ferroelectric orthorhombic HfO2, defect pair of the Hf vacancy and the O vacancy, charge -3, spin 1/2, on the O site with 3 Hf at a mean 2.10 Å, about C1 symmetry, nucleus: Hf with 6 O at 2.01 to 2.24 Å, 3.5 Å from the atom with the most spin / HSE06 hybrid DFT (remark: hardly checked against measurements for such a metal; the electron may be partly the host's own; the orbital term is left out, and may be large; the isotropic part lacks core polarization) / ¹⁷⁷Hf isotropic hyperfine parameter a_iso 151 MHz / axial hyperfine constant b of hafnium-177 with A∥ = a + 2b 12.6 MHz